Crystal  Symmetry  Theory  Result
Ba8SrSb6  R-3, No. 148  r2SCAN+rVV10  principal component of the electric field gradient at the strontium site 3.45 ×10²¹ V/m²; quadrupole asymmetry parameter for strontium 0.00; magnitude of e²qQ/h at the Sr site 25.5 MHz; Sr NQR frequency ν_NQR (highest line) 4.25 MHz; principal component of the electric field gradient at the antimony site 2.80 ×10²¹ V/m²; quadrupole asymmetry parameter for antimony 0.23
LiAcAgGe2  I-4m2, No. 119  r2SCAN  R(450 nm) 42 %; R(550 nm) 40 %; R(633 nm) 41 %; R(650 nm) 42 %
V2Cu  P2_1/m, No. 11  r2SCAN  normalized volume derivative of the magnetic moment, (V/M)(dM/dV) 4.09; bulk modulus 160 GPa
Mg2Cr2O7  P-1, No. 2  r2SCAN+U  mean Bader effective charge QB of Mg 1.77 e; mean Bader effective charge QB of Cr 2.13 e; mean Bader effective charge QB of O -1.11 e